LAK on r2SCAN geometries predicts that an In atom (bonded to 6 O at 2.12 to 2.26 Å) in amorphous oxide of In and Zn in the atomic ratio 1:2 (pristine structure from quench run 4) (remark: such values missed their lab check, which had only other elements; a learned potential made the glass) has a quadrupole coupling C_Q of ¹¹⁵In of -169 MHz.
DD-PBE0 on HSE06 geometries predicts that an Y-on-Hf substitution complexed with an O vacancy (YHf–VO) in hafnon (hafnium silicate) (charge 0, spin 1/2, about Cs symmetry, nucleus: O with 1 Si at 1.62 Å, 1 Hf at 2.11 Å and 1 Y at 2.33 Å, 3.5 Å from the atom with the most spin, mean of 2 alike) (remark: this charge is never the stable one) has an isotropic ¹⁷O hyperfine coupling a of -4.25 MHz, an axial ¹⁷O hyperfine coupling b (A∥ = a + 2b) of -1.86 MHz, a quadrupole coupling eQVzz/h of ¹⁷O of -3.29 MHz and a net spin on the atom (in its Voronoi cell) of 0.019 electrons.
DFT (PBEsol) predicts that magnesium at the coincidence-lattice interface between Mo(110) and bcc Ta(110) (one solute atom per 0.63 nm², with Ta strained 1.1% and 1.1% to fit a 9:8 surface-cell match at 19.5° rotation) (remark: not checked against measurements; an idealized interface, with no sites tried inside the Ta; an atom of the conductor has entered the other material) has a segregation energy from a substitutional site in bulk Mo (negative if bound) (most stable site) of 0.14 eV.
optB88-vdW//rev-vdW-DF2 gives H2O* → OH* + H* on Ru(0001) with 1.9 chd per nm² (1.59 nm² cell, chd: 1,3-cyclohexadiene) (remark: not checked against measurements) a reaction energy (each species adsorbed separately) of -0.58 eV.
DLPNO-CCSD(T)/CBS//B3LYP-D4 plus ωB97M-V/SMD solvation gives the aqueous cleavage of the Si-O bond of Si(OH)2F-OSiH3 (a cluster model of SiO2) by F⁻ (4 further explicit waters, etchant at 1 mol/L, associative path) (remark: this method missed its lab check) a Gibbs energy barrier at 25 °C (largest rise from the reactants or any minimum reached first) of 61.9 kJ/mol and a log10 of the Eyring rate per bond in s⁻¹ (25 °C, 1 mol/L of etchant) of 1.9.
HISS gives Zr on Si's site next to interstitial O in alpha-quartz SiO2 (P3221) (net spin 0 μB at charge 0 and 1 μB at charge -1) (remark: a lower electronic state was found; such values missed their lab check) a vertical photoionization energy (electron release from charge -1) of 7.83 eV and a vertical emission energy if radiative (hole capture at charge -1) of 1.14 eV.
r2SCAN meta-GGA predicts that interstitial H near the interface of amorphous La2O3 on amorphous SiO2 (4.0 Å into the amorphous La2O3 from interface 1, bonded to 1 O at charge +2, bonded to 2 La at charge -1, Fermi level at the VBM of amorphous La2O3, against H2 molecules) (remark: one site in one model; its depth differs with its charge; not checked against measurements) has a formation energy (charge -1) of 2.32 eV.
HSE06 hybrid DFT gives near-interface N_O in an a-HfO2/a-InGa3Zn2O8 stack (interface 1, depth 2.3 Å into a-InGa3Zn2O8, CN(Ga) = 2, CN(In) = 1) (remark: one site in one model; includes a wider rearrangement of the stack; not converged with the cell's size; its depth differs with its charge; this method missed its lab check) a transition level above valence band of amorphous InGa3Zn2O8 (+5/+4) of 1.00 eV, a transition level below conduction band of amorphous InGa3Zn2O8 (+5/+4) of 1.86 eV, a transition level above valence band of amorphous HfO2 (+5/+4) of 0.51 eV and a transition level below conduction band of amorphous HfO2 (+5/+4) of 5.04 eV.
r2SCAN meta-GGA predicts that (100) cleavage through a layer of substitutional Se on Cu sites in cubic Cu (copper) (Fm-3m, cubic) (Se coverage 3.92 atoms nm⁻² or 1 per 4 primitive 1×1 cells, no net cell charge, cleavage through a 1.79 Å interlayer gap) has a rigid separation energy (at a rigid opening of 2.2 Å) of 2.254 J/m² and a rigid separation energy (rigidly separated, far apart) of 2.524 J/m².
r2SCAN meta-GGA gives diffusion of the pair of substitutional Al and a vacancy on Si sites along the (113) twin boundary in C54 TiSi2 (with a the shortest axis and c the longest) (remark: not checked against measurements; may depend on the cell's width) a migration barrier (along [1-10]) of 1.13 eV, a migration barrier (in the plane, perpendicular to [1-10]) of 2.16 eV, a migration barrier in the easiest direction minus the bulk's of 0.37 eV and a migration barrier in the easiest direction minus the bulk's, plus the segregation energy of -2.01 eV.
B2GP-PLYP-D3(BJ)//ωB97X-D3(BJ) gives the gas-phase dissociative electron attachment e⁻ + S(OEt)2 → S(OEt)⁻ + OEt (remark: not checked against measurements; a structure keeps a stray imaginary mode) a thermochemical threshold energy at 0 K of 1.05 eV.
DFT (PBEsol) predicts that nonpolar orthorhombic Pbcn ZrO2 co-doped with 6.25% Y on the cation sublattice and 3.12% Cl on the anion sublattice (unstressed, disorder represented by a single Zr30Y2O62Cl2 quasirandom cell) (remark: not checked against measurements) has a shortest edge of the pseudocubic cell of 5.044 Å, a middle edge of the pseudocubic cell of 5.235 Å and a longest edge of the pseudocubic cell of 5.685 Å.